Simulation summary

Compound; Symmetry; System; Functional; Result
CoNiSi4; C2/m; +2.25% shear strain between [010] and [001]; PBEsol; "density of states N(E) averaged over approximately E_F ± 0.4 eV 0.183 states/eV per atom; strain energy 1.899 meV per atom; σ_shear 2.082 GPa"
E-phase TiNiSi; -; under biaxial strain of +3% in the (100) plane; LDA; density of states N(E) averaged over approximately E_F ± 0.4 eV 0.632 states/eV per atom